DFT results

Li2TaNbO6 in R3 (+0.8% uniaxial strain along [11-20]) was studied in PET-MAD-S 1.6 (machine-learned potential), where its strain energy equals 0.394 meV/atom and its σ (uniaxial, tension positive) equals 1.501 GPa.
PtNi₃Ge₄ in Pmc2₁, #26 (+4.5% uniaxial strain along [100]) was studied in WC (remark: doubtful), where its strain energy equals 7.425 meV/atom.
Within PBEsol, a 2D form of Pd₅AlI₂ (+1.5% uniaxial strain in its plane, at right angles to a shortest lattice vector) is found to have a strain energy of 1.031 meV/atom and an in-plane uniaxial stress (+ tensile, − compressive) of 1.139 N/m.
Within PBE+D3(BJ), trigonal tellurium (+2.25% shear strain between [1-100] and [11-20]) is found to have a strain energy of 1.084 meV/atom and a tangential stress of 0.482 GPa.
Within CHGNet 0.3.0 (machine-learned potential), ScGa₂AlO₆ in R3, #146 (-3% biaxial strain in the (0001) plane, other dimensions held) is found to have a strain energy of 30.11 meV/atom and an average in-plane normal stress (+ tensile, − compressive) of -17.03 GPa.
Within vdW-DF-C09, zinc-blende cadmium selenide (+1.5% uniaxial strain along [001]) is found to have a strain energy of 0.436 meV/atom and a σ (uniaxial, tension positive) of 0.329 GPa.
Within PBE+D3, ZnTe (zinc telluride) (-0.5% biaxial strain in the (001) plane) is found to have a strain energy of 0.274 meV/atom and an average in-plane normal stress (+ tensile, − compressive) of -0.321 GPa.
wurtzite cadmium(II) sulfide in P6₃mc, #186 (-1% uniaxial strain along [11-20]) was studied in PBE+D3(BJ), where its strain energy equals 0.359 meV/atom and its σ (uniaxial, tension positive) equals -0.390 GPa.
ordered Hf₀.₅Zr₀.₅O₂ in P4̄m2, #115 (+3% biaxial strain in the (100) plane) was studied in LAK, where its strain energy equals 13.35 meV/atom and its average in-plane normal stress (+ tensile, − compressive) equals 6.072 GPa.
Within PET-MAD-S 1.6 (machine-learned potential), Ti₂TaHfSi₄ in Pmmm, #47 (+2% biaxial strain in the (001) plane, other dimensions held) is found to have a strain energy of 10.29 meV/atom and an average in-plane normal stress (+ tensile, − compressive) of 5.059 GPa.
Cd₅Sn in R32, #155 (-1% biaxial strain in the (0001) plane) was studied in PBEsol (remark: doubtful), where its strain energy equals 3.506 meV/atom.
BaSrHf₂O₆ in P4/mmm, #123 (-1% uniaxial strain along [010]) was studied in SevenNet-0 (machine-learned potential), where its strain energy equals 1.077 meV/atom and its σ (uniaxial, tension positive) equals -2.373 GPa.
Si₃Ge₂Sn in Imm2, #44 (-2.4% uniaxial strain along [100], other dimensions held) was studied in GFN1-xTB (tight binding), where its strain energy equals 5.651 meV/atom and its σ (uniaxial, tension positive) equals -3.146 GPa.
Within revPBE, a 2D form of W₃Se₅S (+2% biaxial strain in its plane) is found to have a strain energy of 10.49 meV/atom and an average in-plane stress (tensile positive) of 2.650 N/m.
H4NF in P63mc (+1% biaxial strain in the (0001) plane, other dimensions held) was studied in LDA, where its strain energy equals 0.469 meV/atom and its average in-plane normal stress (+ tensile, − compressive) equals 0.800 GPa.
Within MACE-MPA-0 (machine-learned potential), C14 HfAl₂ (+1% biaxial strain in the (0001) plane) is found to have a strain energy of 3.037 meV/atom and an average in-plane normal stress (+ tensile, − compressive) of 2.751 GPa.